Simulation summary

Q: What does LDA give for a C-on-N substitution (CN) (3-fold site) in GaB2N3 (Imm2) (site fraction 1/15) (remark: doubtful: it includes the strain energy of another functional's geometry)?
A: The substitution energy is 4.20 eV.

Q: What does GGA-PBE give for ordered Rb2Se0.25S0.75 (Pm-3m)?
A: The total (electronic + ionic) dielectric constant is 6.6.